Task: estimate the DFT-r2SCAN result for Ru2Si [C2/m].
Answer: elastic constant C<sub>44</sub> 136 GPa, elastic constant C<sub>55</sub> 144 GPa, elastic constant C<sub>66</sub> 169 GPa, elastic constant C<sub>15</sub> -33.3 GPa, elastic constant C<sub>25</sub> -14.0 GPa and elastic constant C<sub>35</sub> 1.9 GPa

Task: estimate the r2SCAN+rVV10 result for C<sub>18</sub>H<sub>18</sub>Cl<sub>2</sub>N<sub>2</sub>O<sub>2</sub> [P-1, No. 2].
Answer: elastic constant C<sub>24</sub> 0.3 GPa, elastic constant C<sub>25</sub> 2.2 GPa, elastic constant C<sub>26</sub> 1.2 GPa, elastic constant C<sub>34</sub> -0.3 GPa, elastic constant C<sub>35</sub> -3.4 GPa and elastic constant C<sub>36</sub> -0.2 GPa

Task: estimate the r2SCAN+rVV10 result for Tl<sub>2</sub>GeS<sub>3</sub> [P-1, No. 2].
Answer: elastic constant C<sub>11</sub> 45.2 GPa, elastic constant C<sub>12</sub> 9.3 GPa, elastic constant C<sub>13</sub> 12.1 GPa, elastic constant C<sub>22</sub> 38.5 GPa, elastic constant C<sub>23</sub> 16.6 GPa and elastic constant C<sub>33</sub> 50.2 GPa

Task: estimate the r2SCAN+rVV10 result for Cs<sub>4</sub>Sr<sub>3</sub>Br<sub>10</sub> [I4/mmm, No. 139].
Answer: elastic constant C<sub>11</sub> 45.2 GPa, elastic constant C<sub>12</sub> 3.9 GPa, elastic constant C<sub>13</sub> 5.9 GPa, elastic constant C<sub>33</sub> 37.0 GPa, elastic constant C<sub>44</sub> 3.6 GPa and elastic constant C<sub>66</sub> 4.7 GPa

Task: estimate the DFT-r2SCAN result for Y8CSe4S3 [R-3m].
Answer: elastic constant C<sub>11</sub> 164 GPa, elastic constant C<sub>12</sub> 44.2 GPa, elastic constant C<sub>13</sub> 61.1 GPa, elastic constant C<sub>33</sub> 149 GPa, elastic constant C<sub>44</sub> 71.2 GPa and elastic constant C<sub>14</sub> -22.5 GPa

Q: What does DFT-r2SCAN give for Sr<sub>5</sub>ZnIn<sub>4</sub> [P4/mmm, No. 123]?
A: The elastic constant C<sub>11</sub> is 44.0 GPa, the elastic constant C<sub>12</sub> is 21.2 GPa, the elastic constant C<sub>13</sub> is 24.8 GPa, the elastic constant C<sub>33</sub> is 42.8 GPa, the elastic constant C<sub>44</sub> is 29.6 GPa and the elastic constant C<sub>66</sub> is 30.0 GPa.

Q: What does DFT-r2SCAN give for TiSnO<sub>4</sub> [Cmmm, No. 65]?
A: The elastic constant C<sub>44</sub> is 95.6 GPa, the elastic constant C<sub>55</sub> is 132 GPa and the elastic constant C<sub>66</sub> is 42.8 GPa.

Task: estimate the DFT-r2SCAN result for RbCO<sub>2</sub>N<sub>4</sub> [C2/c, No. 15].
Answer: elastic constant C<sub>44</sub> 9.5 GPa, elastic constant C<sub>55</sub> 7.8 GPa, elastic constant C<sub>66</sub> 6.8 GPa, elastic constant C<sub>15</sub> 10.2 GPa, elastic constant C<sub>25</sub> 6.4 GPa and elastic constant C<sub>35</sub> 2.0 GPa

Task: estimate the DFT-r2SCAN result for Sr<sub>3</sub>IrSn<sub>3</sub> [C2/m, No. 12].
Answer: elastic constant C<sub>11</sub> 69.9 GPa, elastic constant C<sub>12</sub> 27.5 GPa, elastic constant C<sub>13</sub> 27.8 GPa, elastic constant C<sub>22</sub> 85.3 GPa, elastic constant C<sub>23</sub> 35.1 GPa and elastic constant C<sub>33</sub> 83.9 GPa

Q: What does r2SCAN+U give for SmCoB<sub>5</sub>O<sub>10</sub> [P2<sub>1</sub>/c, No. 14]?
A: The elastic constant C<sub>11</sub> is 227 GPa, the elastic constant C<sub>12</sub> is 105 GPa, the elastic constant C<sub>13</sub> is 140 GPa, the elastic constant C<sub>22</sub> is 284 GPa, the elastic constant C<sub>23</sub> is 124 GPa and the elastic constant C<sub>33</sub> is 273 GPa.

Q: What does DFT-r2SCAN give for GdCuPb [P63/mmc]?
A: The elastic constant C<sub>11</sub> is 156 GPa, the elastic constant C<sub>12</sub> is 58.1 GPa, the elastic constant C<sub>13</sub> is 48.3 GPa, the elastic constant C<sub>33</sub> is 77.2 GPa and the elastic constant C<sub>44</sub> is 50.8 GPa.

Q: What does DFT-r2SCAN give for Sr<sub>2</sub>Au<sub>3</sub>InAl<sub>4</sub> [P-4m2, No. 115]?
A: The elastic constant C<sub>11</sub> is 125 GPa, the elastic constant C<sub>12</sub> is 35.2 GPa, the elastic constant C<sub>13</sub> is 63.1 GPa, the elastic constant C<sub>33</sub> is 114 GPa, the elastic constant C<sub>44</sub> is 38.3 GPa and the elastic constant C<sub>66</sub> is 27.0 GPa.

Task: estimate the DFT-r2SCAN result for Mg<sub>6</sub>SiO<sub>8</sub> [Fm-3m, No. 225].
Answer: elastic constant C<sub>11</sub> 293 GPa, elastic constant C<sub>12</sub> 91.4 GPa and elastic constant C<sub>44</sub> 136 GPa

Task: estimate the DFT-r2SCAN result for La<sub>2</sub>Zn<sub>3</sub>In<sub>3</sub> [Pmmm, No. 47].
Answer: elastic constant C<sub>11</sub> 95.4 GPa, elastic constant C<sub>12</sub> 37.8 GPa, elastic constant C<sub>13</sub> 34.1 GPa, elastic constant C<sub>22</sub> 79.4 GPa, elastic constant C<sub>23</sub> 44.8 GPa and elastic constant C<sub>33</sub> 78.6 GPa

Q: What does DFT-r2SCAN give for Pr4Si3S12 [R3c]?
A: The elastic constant C<sub>11</sub> is 81.0 GPa, the elastic constant C<sub>12</sub> is 51.6 GPa, the elastic constant C<sub>13</sub> is 39.3 GPa, the elastic constant C<sub>33</sub> is 107 GPa, the elastic constant C<sub>44</sub> is 24.6 GPa and the elastic constant C<sub>14</sub> is 5.1 GPa.

Q: What does r2SCAN+U give for MnNbO<sub>4</sub> [C2/m, No. 12]?
A: The elastic constant C<sub>46</sub> is -2.0 GPa.

Q: What does DFT-r2SCAN give for SrPtZn<sub>2</sub>Sn [Imm2, No. 44]?
A: The elastic constant C<sub>11</sub> is 106 GPa, the elastic constant C<sub>12</sub> is 29.1 GPa, the elastic constant C<sub>13</sub> is 56.6 GPa, the elastic constant C<sub>22</sub> is 94.6 GPa, the elastic constant C<sub>23</sub> is 68.0 GPa and the elastic constant C<sub>33</sub> is 105 GPa.

Q: What does r2SCAN+U give for Y<sub>2</sub>Co(SO<sub>4</sub>)<sub>2</sub>(TeO<sub>3</sub>)<sub>2</sub> [P-1, No. 2]?
A: The elastic constant C<sub>45</sub> is 3.7 GPa, the elastic constant C<sub>46</sub> is -4.2 GPa and the elastic constant C<sub>56</sub> is 7.6 GPa.

Task: estimate the DFT-r2SCAN result for PrPdAl [P-62m, No. 189].
Answer: elastic constant C<sub>11</sub> 116 GPa, elastic constant C<sub>12</sub> 61.0 GPa, elastic constant C<sub>13</sub> 75.6 GPa, elastic constant C<sub>33</sub> 154 GPa and elastic constant C<sub>44</sub> 46.4 GPa

Task: estimate the DFT-r2SCAN result for Ba<sub>2</sub>Al<sub>2</sub>Si<sub>3</sub> [C2/m, No. 12].
Answer: elastic constant C<sub>46</sub> -5.9 GPa

Q: What does DFT-r2SCAN give for 1H-CaAlSi?
A: The elastic constant C<sub>11</sub> is 158 GPa, the elastic constant C<sub>12</sub> is 65.3 GPa, the elastic constant C<sub>13</sub> is 17.5 GPa, the elastic constant C<sub>33</sub> is 80.7 GPa and the elastic constant C<sub>44</sub> is 38.6 GPa.

Task: estimate the r2SCAN+U result for sarcopside-type Co<sub>3</sub>(PO<sub>4</sub>)<sub>2</sub>.
Answer: elastic constant C<sub>44</sub> 62.7 GPa, elastic constant C<sub>55</sub> 43.7 GPa, elastic constant C<sub>66</sub> 43.4 GPa, elastic constant C<sub>15</sub> -22.5 GPa, elastic constant C<sub>25</sub> -16.2 GPa and elastic constant C<sub>35</sub> -13.4 GPa

Task: estimate the r2SCAN+rVV10 result for Ca7LaN3 [P3m1].
Answer: elastic constant C<sub>11</sub> 77.9 GPa, elastic constant C<sub>12</sub> 31.3 GPa, elastic constant C<sub>13</sub> 8.2 GPa, elastic constant C<sub>33</sub> 79.2 GPa, elastic constant C<sub>44</sub> 2.9 GPa and elastic constant C<sub>14</sub> 2.9 GPa

Task: estimate the r2SCAN+rVV10 result for NaCl-type HoBi.
Answer: elastic constant C<sub>11</sub> 155 GPa, elastic constant C<sub>12</sub> 16.9 GPa and elastic constant C<sub>44</sub> 26.6 GPa

Task: estimate the DFT-r2SCAN result for ZrRh<sub>6</sub>Ge<sub>3</sub>P [P-6m2, No. 187].
Answer: elastic constant C<sub>11</sub> 335 GPa, elastic constant C<sub>12</sub> 156 GPa, elastic constant C<sub>13</sub> 169 GPa, elastic constant C<sub>33</sub> 302 GPa and elastic constant C<sub>44</sub> 89.9 GPa

Task: estimate the r2SCAN+U result for V<sub>4</sub>Mo<sub>2</sub>O<sub>13</sub> [P1, No. 1].
Answer: elastic constant C<sub>11</sub> 144 GPa, elastic constant C<sub>12</sub> 45.5 GPa, elastic constant C<sub>13</sub> 38.3 GPa, elastic constant C<sub>22</sub> 113 GPa, elastic constant C<sub>23</sub> 29.5 GPa and elastic constant C<sub>33</sub> 159 GPa

Q: What does DFT-r2SCAN give for CaLaMgAl2Si3O12(OH) [P21/m]?
A: The elastic constant C<sub>46</sub> is -0.8 GPa.

Q: What does DFT-r2SCAN give for LaMg<sub>14</sub>Al [Amm2, No. 38]?
A: The elastic constant C<sub>11</sub> is 76.5 GPa, the elastic constant C<sub>12</sub> is 18.9 GPa, the elastic constant C<sub>13</sub> is 21.9 GPa, the elastic constant C<sub>22</sub> is 73.6 GPa, the elastic constant C<sub>23</sub> is 30.6 GPa and the elastic constant C<sub>33</sub> is 59.1 GPa.

Task: estimate the DFT-r2SCAN result for BaCaAs2O7 [P-1].
Answer: elastic constant C<sub>45</sub> 1.7 GPa, elastic constant C<sub>46</sub> 3.6 GPa and elastic constant C<sub>56</sub> -8.5 GPa

Q: What does r2SCAN+U give for Bi<sub>2</sub>NiGeO<sub>6</sub> [R3, No. 146]?
A: The elastic constant C<sub>11</sub> is 239 GPa, the elastic constant C<sub>12</sub> is 132 GPa, the elastic constant C<sub>13</sub> is 57.0 GPa, the elastic constant C<sub>33</sub> is 166 GPa, the elastic constant C<sub>44</sub> is 51.5 GPa and the elastic constant C<sub>14</sub> is 16.7 GPa.

Q: What does DFT-r2SCAN give for Hf<sub>2</sub>Co<sub>2</sub>Zn [Immm, No. 71]?
A: The elastic constant C<sub>44</sub> is 38.2 GPa, the elastic constant C<sub>55</sub> is 64.8 GPa and the elastic constant C<sub>66</sub> is 66.8 GPa.

Q: What does DFT-r2SCAN give for Ca<sub>2</sub>VO<sub>4</sub>Cl [Pbcm, No. 57]?
A: The elastic constant C<sub>11</sub> is 105 GPa, the elastic constant C<sub>12</sub> is 39.3 GPa, the elastic constant C<sub>13</sub> is 20.1 GPa, the elastic constant C<sub>22</sub> is 153 GPa, the elastic constant C<sub>23</sub> is 44.1 GPa and the elastic constant C<sub>33</sub> is 129 GPa.